compound & space group & system & method & remark & γ_surf [J m⁻²] & experimental value \\
\hline
PbSbAsO6 & P312, no. 149 & (11-20) surface plane, t_film = 7.8 Å & r2SCAN & doubtful: it includes the strain energy of another functional's geometry & 1.00 & - \\
ordered Ge0.5Si0.5O2 & C2221, no. 20 & (110) surface plane, t_film = 5.0 Å & PBE & doubtful: it includes the strain energy of another functional's geometry & 0.58 & - \\
ordered Ga0.2Al0.8As & I-4, no. 82 & (100) surface plane, t_film = 4.5 Å & r2SCAN & doubtful: it includes the strain energy of another functional's geometry & 1.45 & - \\
ordered Ga0.5Al0.5Sb & R3m, no. 160 & (11-20) surface plane, t_film = 11.0 Å & r2SCAN & doubtful: it includes the strain energy of another functional's geometry & 0.61 & - \\
HfSnO4 & Cmmm, no. 65 & (010) surface plane, t_film = 6.9 Å & r2SCAN+rVV10 & - & 1.36 & - \\
LiNbO3 (lithium metaniobate) & C2/c, no. 15 & (001) surface plane, t_film = 19.6 Å & LDA & doubtful: it includes the strain energy of another functional's geometry & 2.82 & - \\
NbPSe & Immm, no. 71 & (001) surface plane, t_film = 12.4 Å & PBEsol & - & 1.17 & - \\
BeZnO2 & P3m1, no. 156 & (11-20) surface plane, t_film = 8.9 Å & LDA & - & 1.16 & - \\
Ta2NbN3 & Amm2, no. 38 & (010) surface plane, t_film = 8.8 Å & r2SCAN & doubtful: it includes the strain energy of another functional's geometry & 3.38 & - \\
tetragonal germanium oxide & - & (100) surface plane, t_film = 8.9 Å & LDA & doubtful: it includes the strain energy of another functional's geometry & 1.40 & - \\
Sc2InN3 & I4/mmm, no. 139 & (110) surface plane, t_film = 4.6 Å & PBE & - & 0.94 & - \\
antifluorite dicalcium silicide & - & (111) surface plane, t_film = 8.3 Å & PBEsol & doubtful: it includes the strain energy of another functional's geometry & 0.56 & - \\
Cd2AsCl & P3m1, no. 156 & (11-20) surface plane, t_film = 6.6 Å & PBE+D3 & doubtful: it includes the strain energy of another functional's geometry & 0.39 & - \\
matlockite-type BaFCl & - & (100) surface plane, t_film = 8.9 Å & PBE & - & 0.36 & - \\
Mn3Ni6InGa2 & P-3m1, no. 164 & (10-10) surface plane, t_film = 10.8 Å & PET-OMat-S (machine-learned potential) & - & 1.73 & - \\
KTl2Bi & Fm-3m, no. 225 & (110) surface plane, t_film = 11.5 Å & PET-MAD-S 1.6 (machine-learned potential) & - & 0.22 & - \\
Pt & Fm-3m & (001) surface, 13.9 Å film & WC & doubtful: it includes the strain energy of another functional's geometry & 2.27 & Pt (Fm-3m): mean surface energy 2.28 J/m² (solid at melting point) \\
Ti2Mo2CN & Imm2 & (100) surface, 4.2 Å film & PBEsol & - & 2.13 & - \\
NaLiSe & F-43m, no. 216 & (110) surface plane, t_film = 13.8 Å & LDA & doubtful: it includes the strain energy of another functional's geometry & 0.48 & - \\
W2Mo & Cmmm, no. 65 & (010) surface plane, t_film = 19.1 Å & PBE & - & 3.66 & - \\
FeNiB2 & Amm2 & (010) surface, 7.3 Å film & PBE & - & 2.87 & - \\
CsFe2SiAs & I4mm, no. 107 & (100) surface plane, t_film = 7.3 Å & PBEsol & - & 0.85 & - \\
InSe (indium(II) selenide) & Pnnm, no. 58 & (010) surface plane, t_film = 16.6 Å & MS2 & doubtful: it includes the strain energy of another functional's geometry & 0.70 & - \\
ordered Cd0.5Zn0.5S & R3m, no. 160 & (11-20) surface plane, t_film = 6.0 Å & PET-OMat-S (machine-learned potential) & - & 0.36 & - \\
rutile SnO2 & P42/mnm & (100) surface, 7.2 Å film & CHGNet 0.3.0 (machine-learned potential) & - & 0.94 & - \\
NiCu5 & Cmmm, no. 65 & (010) surface plane, t_film = 21.2 Å & optB88-vdW & doubtful: it includes the strain energy of another functional's geometry & 1.83 & - \\
Al5GaN6 & P31m, no. 157 & (10-10) surface plane, t_film = 9.4 Å & MACE-MPA-0 (machine-learned potential) & - & 2.09 & - \\
BaSrCuO3 & C2/m, no. 12 & (100) surface plane, t_film = 6.5 Å & PBE & - & 0.42 & - \\
t-zirconium oxide & - & (100) surface plane, t_film = 7.2 Å & MACE-MPA-0+D3(BJ) (machine-learned potential) & - & 1.22 & ZrO2 (tetragonal, P42/nmc): mean surface energy 0.9 J/m² (nanostructure, surface enthalpy, nanocrystalline samples, area from XRD crystallite size, oxide melt solution calorimetry) \\
LiMnPO4 (lithium manganese(II) phosphate) & I-4, no. 82 & (100) surface plane, t_film = 4.8 Å & PBEsol & - & 0.41 & - \\
MoCo3 & Pm-3m, no. 221 & (111) surface plane, t_film = 6.1 Å & r2SCAN & doubtful: it includes the strain energy of another functional's geometry & 2.62 & - \\
Rb5H4Cl & I4/mmm, no. 139 & (001) surface plane, t_film = 6.2 Å & PET-OMat-S (machine-learned potential) & - & 0.10 & - \\